First-principles data

Within optB88-vdW//rev-vdW-DF2, scission of surface-bound SiF2N(CH3)2 into surface-bound N(CH3)2 and SiF2 on the Ni/Si termination of NiSi(111) (remark: the same calculation in rev-vdW-DF2 missed its lab check) is found to have a forward activation barrier from the adsorbed reactant of 0.84 eV.
Within r2SCAN+rVV10//rev-vdW-DF2, the elementary step CH3C* + * → CH2C* + H* on Cu(111) (remark: the same calculation in rev-vdW-DF2 missed its lab check) is found to have a forward activation barrier from the adsorbed reactant of 1.06 eV.
splitting off of C from adsorbed COH, leaving adsorbed OH, on Si-terminated tetragonal MoSi2(112) was studied in RPBE//rev-vdW-DF2, where its forward activation barrier from the adsorbed reactant equals 1.20 eV.
Within rev-vdW-DF2, the reaction CH4* → CH3* + H* on Si-terminated NbSi2(10-12) (remark: this method missed its lab check; the surface itself rearranges) is found to have a forward activation barrier from the adsorbed reactant of 1.11 eV and an E_TS relative to the gas-phase reactant of 0.97 eV.
the reaction N2* → 2 N* on Rh(111) precovered with 6.0 N per nm² (1.01 nm² cell) was studied in optB88-vdW//rev-vdW-DF2 (remark: the same calculation in rev-vdW-DF2 missed its lab check on clean surfaces' barriers; the layer has a lower arrangement that the search missed), where its forward activation barrier from the adsorbed reactant equals 3.15 eV, its E_TS relative to the gas-phase reactant equals 2.58 eV and its TS energy shift, covered minus clean surface, gas-referenced equals 0.87 eV.
Within RPBE//rev-vdW-DF2, the ligand detachment step Ru(CH3C(O)CHC(CH2)O)(CH3COCHCOCH3)* → Ru(CH3COCHCOCH3)* + CH3C(O)CHC(CH2)O* on Ru(10-15) (acac: acetylacetonate) is found to have a forward activation barrier from the adsorbed reactant of 1.22 eV.
the reaction SiClI2* → SiClI* + I* on Si-terminated C49-TiSi2(021) (axes a < c < b) was studied in r2SCAN+rVV10//rev-vdW-DF2 (remark: the same calculation in rev-vdW-DF2 missed its lab check; the surface itself rearranges; an adsorbate has partly split; the barrier may be far too high, as the path may not begin at the reactant's lowest pose), where its forward activation barrier from the adsorbed reactant equals 0.39 eV.
the reaction AlH3(N(CH3)3)* → AlH3* + N(CH3)3* on Al/Ni-terminated NiAl(110) was studied in rev-vdW-DF2 (remark: this method missed its lab check; only an estimate, as no saddle converged), where its forward activation barrier from the adsorbed reactant equals 0.82 eV and its E_TS relative to the gas-phase reactant equals -1.12 eV.